KLi2Sb (Amm2); DFT (r2SCAN) (remark: doubtful); hole mass (harmonic mean over directions) 0.435 m_e
rhombohedral RbLi2Sb (R3m, no. 160); DFT (PBEsol) (remark: doubtful: the gap is so narrow that the bands may be inverted); hole mass (harmonic mean over directions) 0.410 m_e
monoclinic ordered Mg0.25Zn0.25Cd0.5Te0.5Se0.5 (Cm, no. 8); DFT (r2SCAN); hole mass (harmonic mean over directions) 0.297 m_e; highest zone-centre vibration of the computed cell 294.5 cm⁻¹; energy of mixing from MgZnCd2Te4 and MgZnCd2Se4 in the Cm structure 29.88 meV/atom
orthorhombic Rb2K3NaO2Te (Pmm2, no. 25); r2SCAN+D4 (remark: doubtful); hole mass (harmonic mean over directions) 2.311 m_e
cubic Au3N (Pm-3m, no. 221); SCAN; hole mass (harmonic mean over directions) 0.191 m_e
CdZnSn2O6 (R3); DFT (LDA); hole mass (harmonic mean over directions) 2.658 m_e
tetragonal ordered Cs0.5Rb0.5LiTe (P4mm, no. 99); SG4; hole mass (harmonic mean over directions) 0.698 m_e; shear modulus (Hill average) 10.09 GPa; Young's modulus (Hill average) 25.27 GPa; elastic constant C11 35.27 GPa; elastic constant C12 7.82 GPa
monoclinic In4Al3P6Bi (Cm, no. 8); DFT (PBEsol) (remark: doubtful); hole mass (harmonic mean over directions) 0.292 m_e
monoclinic ordered In0.25Al0.5Ga0.25Te0.25Se0.75 (Cm, no. 8); rev-vdW-DF2; hole mass (harmonic mean over directions) 0.293 m_e
rhombohedral ScAlO3 (R-3c, no. 167); DFT (r2SCAN); hole mass (harmonic mean over directions) 0.937 m_e
tetragonal Sr4MgS5 (I4/mmm, no. 139); rSCAN; hole mass (harmonic mean over directions) 0.680 m_e
tetragonal B2NP (P-4m2, no. 115); LDA (VWN); hole mass (harmonic mean over directions) 0.260 m_e
monoclinic ordered Ba2PCl0.5Br0.5 (P2/m, no. 10); DFT (r2SCAN) (remark: doubtful); hole mass (harmonic mean over directions) 1.680 m_e
orthorhombic AlB4N5 (Imm2, no. 44); OFR2 (remark: doubtful); hole mass (harmonic mean over directions) 0.776 m_e
hexagonal CsAlSi (P-6m2, no. 187); DFT (r2SCAN); hole mass (harmonic mean over directions) 0.562 m_e
NaLiCs2S2 (C2/m); DFT (PBEsol) (remark: doubtful); hole mass (harmonic mean over directions) 1.127 m_e